When CsCl-type CsBr [Pm-3m] is calculated with PET-MAD-S 1.6+D3(BJ) (machine-learned potential), the average volume per atom is 39 Å3/atom.